Task: estimate the TASK result for interstitial hydrogen close to the interface of o-Hf$_{0.5}$Zr$_{0.5}$O$_2$(100) with amorphous SiO$_2$ (o-Hf$_{0.5}$Zr$_{0.5}$O$_2$, d = 6.2 Å from interface 2, coordinated by 1 O for q = +1 and by 1 Hf + 1 Zr for q = -1) (remark: one site in one model; its depth differs with its charge; the same calculation in HSE06 missed its lab check).
Answer: Fermi energy, from the orthorhombic Hf$_{0.5}$Zr$_{0.5}$O$_2$ VBM, at which charge states +1 and -1 are equally stable 3.39 eV